First-principles data

Within r2SCAN+rVV10, TaH6C2O2Br3 [P-1] is found to have an electrons per atom (filled shells, O 2p) of 4.7, a band centre from the valence band top (filled shells, O 2p) of -4.46 eV, an electrons per atom (filled shells, Br 4p) of 5.3 and a band centre from the valence band top (filled shells, Br 4p) of -1.32 eV.